CaHfPb2O6 (P4mm) | r²SCAN | mean electron effective mass: 0.28 m_e
LiCuHgSiS4 (I-4) | PBEsol | mean electron effective mass: 0.21 m_e
LiBeP (P63/mmc) | LDA | mean electron effective mass: 0.25 m_e
Cd5Zn2Se7 (R3m), +1.5% biaxial strain in the (0001) plane | PBEsol | mean electron effective mass: 0.06 m_e
Ag2UO4 (I4/mmm) | TASK (remark: doubtful) | mean electron effective mass: 6.37 m_e
TiGeO4 (I41/amd) | PBEsol (remark: doubtful) | mean electron effective mass: 2.58 m_e
InScZnO4 (R3m), (0001) in-plane biaxial strain of +2%, no out-of-plane cell relaxation | WC | mean electron effective mass: 0.24 m_e
ordered Sn0.75Si0.25O2 (I-42m), lattice fixed to that of Zr3SiO8 | HSE06 | mean electron effective mass: 0.22 m_e
SnMnO4 (P21/c) | r²SCAN | mean electron effective mass: 0.94 m_e
ordered Mg0.5Hg0.5GeP2 (I-4), +2.4% [001] uniaxial strain, lateral dimensions fixed | TM | mean electron effective mass: 0.12 m_e
Mg2CdI6 (C2/m) | rev-vdW-DF2 | mean electron effective mass: 0.71 m_e
ordered SnSe0.5Te0.5, ultrathin sheet, in-plane strain: -1%, biaxial | HSE06 | mean electron effective mass: 0.14 m_e
LaGaN2 (P3121), -1.2% [0001] uniaxial strain | HSE06 | mean electron effective mass: 0.85 m_e
Mg2Pb3Se3S2 (Imm2), +0.75% [100] uniaxial strain | r²SCAN | mean electron effective mass: 0.29 m_e
SrCa2N2 (P-3m1) | HSE06 | mean electron effective mass: 0.26 m_e
SnSe (P21/m) | rVV10 (remark: doubtful) | mean electron effective mass: 0.21 m_e